Simulation summary

- TaTiN (P4/nmm), -1% biaxial strain in the (100) plane: PBE volume per atom 12.6 Å^3/atom
- MnO6Se2 (P2_1/c), -1.5% [001] uniaxial strain: PBEsol volume per atom 13.6 Å^3/atom
- ordered Sn0.125Si0.375Ge0.5 (Pmm2): GFN1-xTB (tight binding) volume per atom 24.1 Å^3/atom
- Ca6BiSiN2 (Fm-3m): LDA volume per atom 21.5 Å^3/atom